DFT results

| formula | space group | functional | mixing energy relative to TaAs2 and TaSb2 in the C2/m structure [meV/atom] |
|---|---|---|---|
| triclinic AsSbTa | P1, no. 1 | PET-MAD-S 1.6 (machine-learned potential) | 19.29 |
| triclinic AsSb3Ta2 | P1, no. 1 | PBEsol | 9.276 |